First-principles data

Formula & Space group & Case & Functional & Surface energy [J/m2] \\
\hline
CaB$_2$C$_{16}$ (001) surface & Cmmm, #65 & - & r2SCAN & 0.45 \\
KVO$_3$ (potassium metavanadate) & Pbcm, #57 & (010) slab & r²SCAN+U & 0.33 \\